Computed values

baddeleyite (zirconia), W-on-Zr substitution, charge 0, spin 1, about C1 symmetry, nucleus: Zr with 7 O at 2.06 to 2.26 Å, 3.45 Å from the atom with the most spin by HSE06 => net spin on the atom (in its Voronoi cell) 0.006 electrons, net s spin on the atom (in its PAW sphere) 0.002 electrons, net d spin on the atom (in its PAW sphere) 0.004 electrons
germanium, substitutional Co, at the measured lattice, charge -1, spin 1, about C3v symmetry, nucleus: Ge with 4 Ge at 2.44 to 2.46 Å, 3.99 Å from the atom with the most spin, mean of 3 alike by r²SCAN on HSE06 geometries (remark: sensitive to the k-mesh) => net spin on the atom (in its Voronoi cell) -0.007 electrons
alpha-quartz silica [P3₂21, No. 154], C–Hf defect pair (C_Si–Hf_Si), charge +1, spin 1/2, about C1 symmetry, nucleus: Si with 4 O at 1.61 to 1.62 Å, 3.94 Å from the atom with the most spin by PBEsol on HSE06 geometries => net spin on the atom (in its Voronoi cell) 0.000 electrons
zinc-blende GaP [F-43m], P on Ga's site, charge -1, spin 1/2, about C3v symmetry, nucleus: Ga with 4 P at 2.32 to 2.38 Å, 4.66 Å from the atom with the most spin, mean of 3 alike by HSE06 => net spin on the atom (in its Voronoi cell) 0.002 electrons, net d spin on the atom (in its PAW sphere) 0.001 electrons
cassiterite (tin dioxide), Cd-on-Sn substitution, charge +1, spin 3/2, about C1 symmetry, nucleus: Sn with 6 O at 2.06 to 2.07 Å, 3.92 Å from the atom with the most spin, mean of 2 alike by DD-PBE0 on HSE06 geometries => net spin on the atom (in its Voronoi cell) -0.002 electrons
diamond cubic Si [Fd-3m], Au on Si's site next to Sn on Si's site, charge 0, spin 1/2, about Cs symmetry, nucleus: Au with 3 Si at 2.36 to 2.40 Å and 1 Sn at 2.67 Å, part of the defect, 2.4 Å from the atom with the most spin by DD-PBE0 on HSE06 geometries => net spin on the atom (in its Voronoi cell) 0.162 electrons
beta-Ga2O3 [C2/m], Hf on Ga's site next to Mg on Ga's site, charge +1, spin 1/2, on the Ga site with 6 O at a mean 2.00 Å and the Ga site with 6 O at a mean 2.00 Å, about C1 symmetry, nucleus: Mg with 6 O at 1.98 to 2.12 Å, part of the defect, 2.12 Å from the atom with the most spin by PBEsol on HSE06 geometries => net spin on the atom (in its Voronoi cell) -0.003 electrons
monoclinic hafnium oxide, In–Ti defect pair (In_Hf–Ti_Hf), charge 0, spin 1/2, about C1 symmetry, nucleus: Hf with 7 O at 2.03 to 2.24 Å, 3.94 Å from the atom with the most spin by PBEsol on HSE06 geometries (remark: a lower, rearranged state exists) => net spin on the atom (in its Voronoi cell) -0.001 electrons
hafnon (hafnium silicate), F–Ti defect pair (F_O–Ti_Hf), charge -1, spin 1, about Cs symmetry, nucleus: Ti with 7 O at 2.11 to 2.36 Å, part of the defect and with the most spin by DD-PBE0 on HSE06 geometries => net spin on the atom (in its Voronoi cell) 1.739 electrons
A-type lanthanum oxide, F–N defect pair (F_O–N_O), charge -1, spin 1/2, on the O site with 6 La at a mean 2.73 Å and the O site with 4 La at a mean 2.39 Å, about Cs symmetry, nucleus: La with 1 N at 2.30 Å and 6 O at 2.38 to 2.83 Å, 6.69 Å from the atom with the most spin by PBEsol on HSE06 geometries (remark: this charge is never the stable one; the defect's images may have set the spin's place) => net spin on the atom (in its Voronoi cell) 0.013 electrons
gallium nitride, Fe–F defect pair (Fe_Ga–Fᵢ), charge -1, spin 5/2, about Cs symmetry, nucleus: F with 1 Fe at 1.95 Å and 2 Ga at 1.99 Å, part of the defect, 1.95 Å from the atom with the most spin by HSE06 => net spin on the atom (in its Voronoi cell) 0.069 electrons, net s spin on the atom (in its PAW sphere) 0.004 electrons, net p spin on the atom (in its PAW sphere) 0.055 electrons
diamond (carbon), Be–Sn defect pair (Be_C–Sn_C), charge +1, spin 1/2, about Cs symmetry, nucleus: C with 3 C at 1.52 to 1.56 Å, 1 Be at 1.70 Å and 1 Sn at 2.25 Å, 3.11 Å from the atom with the most spin, mean of 2 alike by r²SCAN on HSE06 geometries => net spin on the atom (in its Voronoi cell) 0.070 electrons
beta-Si3N4 [P63/m], Si on N's site next to Si on N's site, charge -1, spin 1/2, on the N site with 3 Si at a mean 1.73 Å and the N site with 3 Si at a mean 1.73 Å, about C1 symmetry, nucleus: Si with 4 N at 1.73 to 1.74 Å, 5.29 Å from the atom with the most spin by PBEsol on HSE06 geometries (remark: this charge is never the stable one) => net spin on the atom (in its Voronoi cell) 0.012 electrons
4H-silicon carbide [P6₃mc, No. 186], vanadium-on-Si substitution complexed with a F interstitial, 4H polytype, charge -1, spin 1/2, on the hexagonal site of Si, about Cs symmetry, nucleus: Si with 4 C at 1.85 to 1.90 Å, 3.1 Å from the atom with the most spin, mean of 2 alike by HSE06 (remark: a mean over unlike nuclei or directions) => net spin on the atom (in its Voronoi cell) 0.008 electrons, net s spin on the atom (in its PAW sphere) 0.003 electrons, net p spin on the atom (in its PAW sphere) 0.004 electrons
aluminum nitride, Be–Hf defect pair (Be_Al–Hf_Al), charge -1, spin 1/2, about C1 symmetry, nucleus: Hf with 5 N at 2.00 to 2.74 Å, part of the defect and with the most spin by HSE06 => net spin on the atom (in its Voronoi cell) 0.393 electrons, net s spin on the atom (in its PAW sphere) 0.004 electrons, net p spin on the atom (in its PAW sphere) 0.011 electrons, net d spin on the atom (in its PAW sphere) 0.267 electrons
alpha-Al2O3 [R-3c], Tc on Al's site, charge +3, spin 1/2, about C1 symmetry, nucleus: Al with 6 O at 1.84 to 1.95 Å, 3.35 Å from the atom with the most spin by HSE06 => net spin on the atom (in its Voronoi cell) 0.004 electrons, net s spin on the atom (in its PAW sphere) 0.001 electrons, net p spin on the atom (in its PAW sphere) 0.002 electrons, net d spin on the atom (in its PAW sphere) 0.001 electrons